[DFT-LDA] Ag4Cu3 (I4mm), (100) surface, 4.2 Å film: density of electronic states g(E) within roughly 0.2 eV on either side of the Fermi level = 0.269 states/eV per atom
[PET-MAD-S 1.6 (machine-learned potential)] HfZrN2 (P-6m2): single-crystal elastic constant C44 = 148.8 GPa, Poisson's ratio (Hill) = 0.193
[DFT (PBEsol)] IrRhCuSi (F-43m, No. 216), neutral silicon vacancy defect, 32-atom cell, chemical potentials of the pure elements: formation energy E_f = 4.10 eV
[r2SCAN meta-GGA] W2RuSe4(001) surface (P-1, No. 2), 13.4 Å thick layer: E_vac − E_VBM = 5.18 eV
[HSE06 hybrid DFT] Y4ScS4(101) surface (I4/m, No. 87), 9.1 Å thick layer (remark: doubtful: it includes the strain energy of another functional's geometry): surface energy σ = 1.09 J m⁻²
[r2SCAN meta-GGA] InGa7N7As (Pm, No. 6): density of electronic states g(E) within roughly 0.4 eV on either side of the Fermi level = 0.055 states/eV per atom
[HSE06 hybrid DFT] M-type gadolinium orthotantalate, rhenium on the tantalum site, 12.5% Re doping (remark: doubtful): calculated widest band gap in the vicinity of the Fermi level = 2.525 eV
[PBEsol+DMFT] Hf2Ti2P5 (C2/m): max. long-lived d moment (PM state) = 0.029 Bohr magnetons, highest instantaneous on-site magnetic moment of the d electrons = 1.555 Bohr magnetons, quasi-particle mass in units of the bare band mass = 1.075
[r2SCAN meta-GGA] Ba2Pd5B4 (C2/m, No. 12), gallium on the boron site (9-fold site), substituted fraction x = 1/12: substitution energy E_sub = 0.80 eV
[DFT (PBEsol)] Cd3Zn2S2Te3(100) surface (Imm2, No. 44), 4.3 Å thick layer: calculated band gap = 1.28 eV
[r2SCAN meta-GGA] FeRh2Sn (I4/mmm): density of electronic states g(E) within roughly 0.2 eV on either side of the Fermi level = 0.297 states/eV per atom, average band velocity magnitude at E_F = 6.028 10⁵ m/s, spin polarization near the Fermi level = -17.76 %, maximum site-projected spin moment = 3.401 Bohr magnetons
[HISS] HfZrZn4 (Immm), (100) surface, 8.5 Å film (remark: doubtful: it includes the strain energy of another functional's geometry): surface energy σ = 1.88 J m⁻²
[BLYP] LaIrAl3(100) surface (I4mm, No. 107), 6.4 Å thick layer (remark: doubtful: it includes the strain energy of another functional's geometry): surface energy σ = 0.94 J m⁻²
[HSE06 hybrid DFT] Ca2TeCl2 (P-3m1, No. 164), bromine on the tellurium site, substituted fraction x = 1/6 (remark: doubtful: the k-mesh, or the interpolation on it, may be too coarse): net spin magnetic moment per cell = 0.500 Bohr magnetons, maximum site-projected spin moment = 0.016 Bohr magnetons
[DFT-LDA] CoNi5S8 (F-43m, No. 216): density of electronic states g(E) within roughly 0.4 eV on either side of the Fermi level = 0.604 states/eV per atom
[r²SCAN+rVV10] SnPtSe4 (C2/m): cell volume per atom = 24.3 Å³/atom